First-principles data

Task: estimate the r²SCAN result for intermetallic TaNi (R$\bar{3}$m, No. 166).
Answer: formation enthalpy -0.26 eV atom⁻¹